## ζ′-Au5Sn, Mo on the Sn site (MoSn), 1 out of 4
DFT (PBEsol) results
DOS within ~0.4 eV of EF: 0.428 states/eV per atom

## Ta2PdS6 (space group C2/m), Se on the S site (SeS) (site 2 of 3), 1 out of 18
HSE06+D3(BJ) results
remark: doubtful: the average over energy may be far from the value at the Fermi level itself, and can even change the other way
DOS within ~0.4 eV of EF: 0.045 states/eV per atom

## YMnGeO5 (space group P-1), neutral Mn vacancy (site 1 of 2), 32-atom cell
DFT (PBEsol) results
total spin moment per cell: 3 Bohr magnetons
maximum site-projected spin moment: 2.334 Bohr magnetons

## (110) SrCuMnSe3 surface (space group Cmcm), t_film = 3.7 Å
DFT (PBEsol) results
electron affinity: 4.43 eV

## ZnInF5 (space group C2/c), neutral vacancy on the In sublattice (VIn), calculated in a cell of 28 atoms
BEEF-vdW results
calculated largest spacing between adjacent energy levels near the Fermi level: 3.871 eV
calculated energy gap between occupied and unoccupied states: 0.000 eV

## (001) Lu2TiO5 surface (space group Cmcm), t_film = 5.1 Å
SCAN+rVV10 results
electron affinity: 1.63 eV

## In2Ga2AsSb3 (space group P3m1), (11-20) surface, 6.6 Å film
DFT (PBEsol) results
electron affinity: 4.43 eV

## NaAu3TiTe4 (space group P-43m)
optB88-vdW results
calculated largest spacing between adjacent energy levels near the Fermi level: 0.511 eV
calculated energy gap between occupied and unoccupied states: 0.511 eV